Calculated properties

When N on O's site in amorphous InGaZnO4 of low density (4.75 g/cm³) (at an O site originally bonded to Ga at 1.81 Å, In at 2.05 Å, In at 2.21 Å) is calculated with DD-PBE0 (remark: a learned potential made the glass; not checked against measurements, and a related check on crystals missed; a single hole may be bound too weakly; one site in one model; may include the glass's own relaxation), the effective two-electron correlation energy (U_eff) is 0.92 eV.